Simulation summary

At the r2SCAN+rVV10 level, the (411) facet of Tl3NbTe4 (#217) shows a surface energy γ of 0.3 J/m^2.
At the r2SCAN level, the (100) facet of LaPd2In2 (#11) shows a surface energy γ of 1.1 J/m^2.
According to r2SCAN, the (12-31) facet of Ca2Mg12Pt7 (#174) has a surface energy γ of 1.0 J/m^2.
At the r2SCAN+rVV10 level, the (111) facet of CuMgInTe3 (#20) (remark: may be polar) shows a surface energy γ of 0.6 J/m^2.
According to r2SCAN, the (110) surface of CoAl5 (I4/mcm) (no spin) has a surface energy γ of 1.3 J/m^2.
According to PBEsol, the (211) facet of Ti3SbH (#221) has a surface energy γ of 1.7 J/m^2.
According to r2SCAN+rVV10, the (111) facet of Gd4As3 (#220) has a surface energy γ of 1.3 J/m^2.
At the r2SCAN level, the (211) surface of GdPd2O4 (I41/a) shows a surface energy γ of 1.4 J/m^2.
At the r2SCAN level, the (010) facet of Co3Pb5Si (#12) shows a surface energy γ of 0.6 J/m^2.
At the r2SCAN level, the (310) facet of CoRuO4 (#65) shows a surface energy γ of 1.4 J/m^2.
At the r2SCAN+rVV10 level, the (112) facet of AgZnInSe3 (#8) shows a surface energy γ of 0.5 J/m^2.
At the r2SCAN+rVV10 level, the (001) facet of NaPH2 (#15) shows a surface energy γ of 0.2 J/m^2.
According to r2SCAN, the (102) facet of CeNi2Sn2 (#129) has a surface energy γ of 1.1 J/m^2.
At the r2SCAN level, the (001) surface of Mg2HgZnS4 (I-42m) shows a surface energy γ of 0.7 J/m^2.
At the r2SCAN+rVV10 level, the (21-31) surface of PtICl (R-3m) shows a surface energy γ of 0.2 J/m^2.
At the r2SCAN level, the (011) surface of YScAl (Cmcm) shows a surface energy γ of 1.4 J/m^2.
According to r2SCAN+U+rVV10, the (310) facet of BiNiO4 (#109) (remark: may be polar) has a surface energy γ of 1.0 J/m^2.
At the r2SCAN+rVV10 level, the (201) facet of SrB4 (#127) shows a surface energy γ of 1.9 J/m^2.
At the r2SCAN level, the (103) surface of Mg4PdGa3 (Pmm2) shows a surface energy γ of 0.9 J/m^2.
At the r2SCAN level, the (001) facet of CuGeAsSe (#31) shows a surface energy γ of 0.6 J/m^2.
At the r2SCAN level, the (011) surface of C54 TiSi2 (Fddd) shows a surface energy γ of 2.0 J/m^2.
According to r2SCAN, the (001) facet of Gd2Co2Al (#71) has a surface energy γ of 1.1 J/m^2.
At the r2SCAN level, the (10-14) facet of Tm2GeTe (#166) shows a surface energy γ of 0.7 J/m^2.
At the r2SCAN level, the (201) surface of Sc2Co5GaB2 (P4/mbm) shows a surface energy γ of 2.5 J/m^2.